Calculated properties

Crystal  Space group  Theory  Average distance from N to its 2 nearest neighbors [Å]
monoclinic KH$_2$N  -  PBE  1.032
yttrium aluminum nitride YAl$_3$N$_4$  Cm, #8  PBE  1.942